{"formula": "zinc-blende GaP", "sg": "No. 216", "case": "substitutional Mg on the Ga site next to substitutional Si on the Ga site, charge 0, atom: Mg with 4 P at 2.45 to 2.50 Å, part of the defect", "xc": "r²SCAN", "ground-state partial charge on magnesium from Bader analysis [e]": 1.55}
{"formula": "MoSi2", "sg": "No. 139", "case": "Mg hopping between interstitial positions", "xc": "r²SCAN", "net Bader charge of the Mg atom in the transition state [e]": 1.49, "μ(Mg) at the transition state [Bohr magnetons]": 0, "saddle-point relaxation volume [Å^3]": 23.8, "minimum Mg-Si distance at the transition state [Å]": 2.23, "minimum Mg-Mo distance at the transition state [Å]": 2.54}
{"formula": "sapphire (Al2O3)", "case": "substitutional La on the Al site next to substitutional Mg on the Al site, charge -1, atom: Mg with 6 O at 1.91 to 2.14 Å, part of the defect", "xc": "r²SCAN", "ground-state partial charge on magnesium from Bader analysis [e]": 1.66}
{"formula": "RuTi", "sg": "No. 221", "case": "Mg diffusion by exchange with a vacancy, on the Ru sublattice, in a pair with one Ru vacancy", "xc": "r²SCAN", "net Bader charge of the Mg atom in the transition state [e]": 1.48, "μ(Mg) at the transition state [Bohr magnetons]": 0, "saddle-point relaxation volume [Å^3]": 6.6, "minimum Mg-Ti distance at the transition state [Å]": 2.70, "minimum Mg-Ru distance at the transition state [Å]": 2.98}
{"formula": "amorphous Ru50Zr50 with one added Mg atom", "case": "largest interstitial voids as initial sites, relaxed, arithmetic mean over sites", "xc": "r²SCAN", "remark": "a learned potential made the glass", "Mg Bader charge at the local minimum [e]": 1.47, "V_B(Mg), relaxed site [Å^3]": 6.0, "on-site magnetic moment of magnesium in its relaxed configuration [Bohr magnetons]": 0, "distance from Mg to its nearest neighbor at rest [Å]": 2.64}
{"formula": "Mg on W's site in amorphous Ru46W28N26", "case": "mean over sites", "xc": "r²SCAN", "remark": "a learned potential made the glass", "Bader charge on the Mg atom [e]": 1.67, "QTAIM atomic volume of Mg [Å^3]": 5.0, "magnetic moment on Mg [Bohr magnetons]": 0, "nearest-neighbor distance of Mg [Å]": 2.05}
{"formula": "clean MgO(100) surface", "case": "surface Mg atom (bonded to 5 O, and to O of the adsorbate; level with the adsorbate-free surface's top heavy atom; one of 2 alike) beside intact adsorbed CoCp(CO)2, surface coverage 0.71 nm⁻²", "xc": "r²SCAN on r²SCAN+rVV10 geometries", "initial-state Bader charge of Mg (no core hole) [e]": 1.68, "net Bader charge of the core-ionized magnesium atom, core-hole charge included [e]": 2.28}